DFT results

[one-shot HSE06 on r²SCAN+rVV10 orbitals and geometries] vacuum-separated Hf0.5Zr0.5O2 (111) slab containing 8 cation layers and constructed from the monoclinic structure (space group P21/c), Hf/Zr in alternate layers, double-sided adsorption, 4 H2O per side, cell area 49 Å² (remark: not checked against measurements; sensitive to the arrangement of H): change in ionization potential relative to the bare film (from the bulk VBM, averaged over both surfaces) = -0.94 eV
[one-shot HSE06 on r²SCAN+rVV10 orbitals and geometries] substrate-free ZrO2 film with a thickness of 8 cation layers, cut parallel to the (101) plane of the polar Pca21 crystal, polar axis along c, 1 H2O adsorbed on each surface and 1 H⁺ transferred from the positive to the negative surface per 37 Å² cell (remark: not checked against measurements; sensitive to the arrangement of H): change in ionization potential relative to the bare film (from the bulk VBM, averaged over both surfaces) = -0.34 eV
[one-shot HSE06 on r²SCAN+rVV10 orbitals and geometries] a free-standing (001) film of 6 cation layers cut from monoclinic (P21/c) HfO2, with 3 H2O taken up on each face per 26 Å² cell (remark: not checked against measurements; some molecules are loosely bound and turn easily; sensitive to the arrangement of H): change in ionization potential relative to the bare film (from the bulk VBM, averaged over both surfaces) = -0.77 eV